Computed values

[PET-OMAD-S+D3(BJ) (machine-learned potential)] In₃Ga₄P₇ in No. 160: bulk elastic modulus = 76 GPa
[DFT-PBEsol] Cu3NiAl4 in P4/mmm: bulk elastic modulus = 143 GPa